Calculations on MnO3Sr (#221) with r2SCAN+rVV10 yield a density of 5.86 g/cc, a formation energy with respect to competing phases of 29 meV/atom and an atomisation energy per atom of 5.47 eV per atom.

Calculations on Cl4CsMn (#123) with r2SCAN+U+rVV10 yield a density of 3.09 g/cc, a formation energy with respect to competing phases of 94 meV/atom and a DOS(E_F) of 0.10 per eV per atom.

With r²SCAN, we obtain for FeMnO2 (#9) a density of 4.95 g/cc, a formation energy with respect to competing phases of 111 meV/atom and an atomisation energy per atom of 4.98 eV per atom.

With r2SCAN+U, we obtain for K2NiF4-type La2NiO4 a density of 7.04 g/cc and a formation energy with respect to competing phases of 16 meV/atom. In experiments on La2NiO4 (Fmmm), the density is 7.02 g/cm³ (powder, 298 K, from literature cell parameters, X-ray density).

Calculations on BrNSc2 (#194) with r²SCAN yield a density of 4.77 g/cc, a formation energy with respect to competing phases of 130 meV/atom, an atomisation energy per atom of 5.19 eV per atom and a DOS(E_F) of 0.27 per eV per atom.

Calculations on F6FeZr (#71) with r2SCAN+U yield a density of 3.20 g/cc and a formation energy with respect to competing phases of 22 meV/atom.

With r²SCAN, we obtain for GaMn2NaO4 (#7) a density of 4.24 g/cc, a formation energy with respect to competing phases of 28 meV/atom and an atomisation energy per atom of 4.67 eV per atom.

With r²SCAN, we obtain for HfRe (#221) a density of 17.45 g/cc, an atomisation energy per atom of 7.29 eV per atom and a DOS(E_F) of 0.66 per eV per atom.

With r²SCAN, we obtain for CoKO2 (#129) a density of 3.81 g/cc, a formation energy with respect to competing phases of 17 meV/atom and an atomisation energy per atom of 4.28 eV per atom. Experiment gives CoKO2 (P4/nmm) a density of 3.65 g/cm³ (tetragonal, powder, directly measured, not X-ray density).

Calculations on Cl6MnTi2 (#15) with r2SCAN+U yield a density of 2.76 g/cc and a formation energy with respect to competing phases of 63 meV/atom.

With r²SCAN, we obtain for GeMn2Ni3 (#129) a density of 8.15 g/cc, an atomisation energy per atom of 4.33 eV per atom and a DOS(E_F) of 0.46 per eV per atom.

Calculations on Co2NiSe5Zn2 (#20) with r²SCAN yield a density of 5.42 g/cc, a formation energy with respect to competing phases of 39 meV/atom and an atomisation energy per atom of 3.46 eV per atom.

With r²SCAN, we obtain for CmNiSnH2 (#194) a density of 10.36 g/cc, a formation energy with respect to competing phases of 16 meV/atom, an atomisation energy per atom of 3.78 eV per atom and a DOS(E_F) of 0.27 per eV per atom.

With r²SCAN, we obtain for Co3O4Sr (#121) a density of 5.59 g/cc, a formation energy with respect to competing phases of 116 meV/atom and an atomisation energy per atom of 4.96 eV per atom.

Calculations on F3Fe (#155) with r2SCAN+U yield a density of 3.77 g/cc and a formation energy with respect to competing phases of 65 meV/atom. Experimentally, F3Fe (D0_12, R-3c) has a density of 3.52 g/cm³.

Calculations on BrLa (#166) with r²SCAN yield a density of 4.82 g/cc and an atomisation energy per atom of 4.14 eV per atom.

Calculations on ordered Sr0.5Ca0.5O2H2 (#88) with r²SCAN yield a density of 2.88 g/cc, a formation energy with respect to competing phases of 115 meV/atom and an atomisation energy per atom of 4.34 eV per atom.

With r2SCAN+U+rVV10, we obtain for ClMn (#63) a density of 3.58 g/cc and a formation energy with respect to competing phases of 358 meV/atom.